Within RPBE on r2SCAN+rVV10 geometries, a shorted capacitor of polar (Pca21) Hf0.5Zr0.5O2 (001) between Mo(110) electrodes (8 cation planes thick, ordered alloy, bcc Mo strained to fit the film, abrupt single-domain model, polarization counted from cubic fluorite, with Ta in place of all the outermost cations and 1/2 O added for each outermost cation at its top interface, polarized toward the top interface) (remark: not checked against measurements) is found to have an electric field in the film perpendicular to the interfaces (positive in the polarisation direction) of -1.2 MV/cm.